At the HSE06 on r2SCAN+rVV10 geometries level, Ca+Ta co-substituted GaN in the zinc blende structure (cation site fractions: Ca 16.7%, Ta 8.33%) (cell and ions relaxed to zero stress, single Ga36Ca8Ta4N48 SQS cell) (remark: not checked against measurements) shows a highest occupied level relative to that of the wurtzite phase, aligned at the anions of 0.49 eV and an E_CBM − E_CBM(wurtzite), aligned at the anions of -0.29 eV.

According to HSE06 on r2SCAN+rVV10 geometries, indium-doped, cation-deficient ZnO, hexagonal BN-like polymorph with planarity enforced, 4.17% dopant and 2.08% compensating vacancies on cation sites (cell and ions relaxed to zero stress, single Zn45In2O48 SQS cell) (remark: not checked against measurements) has a highest occupied level relative to that of the wurtzite phase, aligned at the anions of -0.25 eV and an E_CBM − E_CBM(wurtzite), aligned at the anions of 0.05 eV.

At the HSE06 on r2SCAN+rVV10 geometries level, layered hexagonal phase of Al0.67Sc0.33N with a lanthanum cation fraction of 4.17%, constrained to stay flat (cell and ions relaxed to zero stress, single Al30Sc16La2N48 SQS cell) (remark: not checked against measurements) shows a highest occupied level relative to that of the wurtzite phase, aligned at the anions of 0.96 eV and an E_CBM − E_CBM(wurtzite), aligned at the anions of -0.68 eV.

At the HSE06 on r2SCAN+rVV10 geometries level, rock salt GaN with Dy on 16.7% of the cation sites (stress-free, one quasi-random Ga40Dy8N48 cell) (remark: not checked against measurements; 4f levels left out) shows a highest occupied level relative to that of the wurtzite phase, aligned at the anions of 0.60 eV and an E_CBM − E_CBM(wurtzite), aligned at the anions of -0.15 eV.

At the HSE06 on r2SCAN+rVV10 geometries level, rock salt AlN (σ_ij = 0 for all components) (remark: not checked against measurements) shows a highest occupied level relative to that of the wurtzite phase, aligned at the anions of 0.90 eV and an E_CBM − E_CBM(wurtzite), aligned at the anions of 1.38 eV.

At the HSE06 on r2SCAN+rVV10 geometries level, sphalerite-structure AlN:Sc (4.17 at.% of cations) (cell and ions relaxed to zero stress, single Al46Sc2N48 SQS cell) (remark: not checked against measurements) shows a highest occupied level relative to that of the wurtzite phase, aligned at the anions of -0.22 eV and an E_CBM − E_CBM(wurtzite), aligned at the anions of -1.24 eV.

According to HSE06 on r2SCAN+rVV10 geometries, zinc blende AlN with Zr on 12.5% of the cation sites and compensating vacancies on 4.17% of the cation sites (stress-free, one quasi-random Al40Zr6N48 cell) (remark: not checked against measurements) has a highest occupied level relative to that of the wurtzite phase, aligned at the anions of 0.40 eV and an E_CBM − E_CBM(wurtzite), aligned at the anions of -0.48 eV.

According to HSE06 on r2SCAN+rVV10 geometries, vacancy-compensated Ti-doped zinc-blende Al0.75Sc0.25N (Ti on 18.8% and vacancies on 6.25% of cation sites) (cell and ions relaxed to zero stress, single Al24Sc12Ti9N48 SQS cell) (remark: not checked against measurements) has a highest occupied level relative to that of the wurtzite phase, aligned at the anions of -0.16 eV and an E_CBM − E_CBM(wurtzite), aligned at the anions of -0.53 eV.

According to HSE06 on r2SCAN+rVV10 geometries, cubic rocksalt (B1) Al0.75Sc0.25N with 12.5% gadolinium substitution on the cation sublattice (cell and ions relaxed to zero stress, single Al30Sc12Gd6N48 SQS cell) (remark: not checked against measurements; 4f levels left out) has a highest occupied level relative to that of the wurtzite phase, aligned at the anions of 1.03 eV and an E_CBM − E_CBM(wurtzite), aligned at the anions of -1.16 eV.

At the HSE06 on r2SCAN+rVV10 geometries level, zinc blende GaN with Zn on 4.17% of the cation sites and O on 4.17% of the anion sites (stress-free, one quasi-random Ga46Zn2N46O2 cell) (remark: not checked against measurements) shows a highest occupied level relative to that of the wurtzite phase, aligned at the anions of 0.05 eV and an E_CBM − E_CBM(wurtzite), aligned at the anions of -0.18 eV.